We ran MACE-MPA-0 (machine-learned potential) on ScV<sub>3</sub>As<sub>5</sub> (P-62m) (at 6 GPa) (remark: doubtful: it relaxed to a cell whose proportions differ from the given one's by over 8%) and found that its volume is 22.0 Å3/atom.